GeO3Ti [P4mm], at 4 gigapascals
functional: SevenNet-l3i5 (machine-learned potential)
volume: 12.7 A^3/atom